First-principles data

crystal & space group & case & method & remark & result \\
\hline
IrTiLiSi & F-43m, cubic & - & PBEsol & - & hole mass (harmonic mean over directions) 0.827 m_e; shear modulus (Hill average) 100.5 GPa; Young's modulus (Hill average) 255.1 GPa; elastic constant C11 264.3 GPa; elastic constant C12 145.2 GPa \\
C2HgN2Se2 & C2/m, monoclinic & - & rev-vdW-DF2 & - & hole mass (harmonic mean over directions) 0.984 m_e \\
lead manganese tungstate & P21/c, monoclinic & - & r²SCAN & not the ground state; doubtful & hole mass (harmonic mean over directions) 0.862 m_e \\
Ba4Bi2S & I4/mmm & - & r²SCAN & - & hole mass (harmonic mean over directions) 0.548 m_e \\
Mg2Ti2Ir2InAl & P-4m2 & -1% biaxial strain in the (001) plane & PBEsol & - & hole mass (harmonic mean over directions) 0.686 m_e; median energy of the optical transitions 2.357 eV; energy relative to the unstrained cell 1.292 meV/atom; mean in-plane stress, positive in tension -1.256 GPa \\
RbCl2 & I4/mmm, tetragonal & (110) biaxial strain, ε = +3% & r²SCAN & doubtful: two programs disagree under PBEsol & hole mass (harmonic mean over directions) 1.466 m_e \\
InAl3As2P2 & Pm & on the lattice of GaAl3As2P2 & r²SCAN & doubtful & hole mass (harmonic mean over directions) 0.306 m_e \\
hexagonal mercury monoxide & - & (10-10) biaxial strain, ε = -1.5% & r2SCAN-L & doubtful & hole mass (harmonic mean over directions) 1.762 m_e \\
Ag3Cs2I2Br3 & C2/m, monoclinic & - & MVS & doubtful & hole mass (harmonic mean over directions) 4.668 m_e \\
Na3VTe4 & P-43m & - & r2SCAN+SOC & doubtful & hole mass (harmonic mean over directions) 2.956 m_e \\
Al2Ga4InN7 & R3m, rhombohedral & - & r²SCAN & - & hole mass (harmonic mean over directions) 0.729 m_e \\
BiRh2AsS2 & P21, monoclinic & - & mBJ & - & hole mass (harmonic mean over directions) 0.437 m_e \\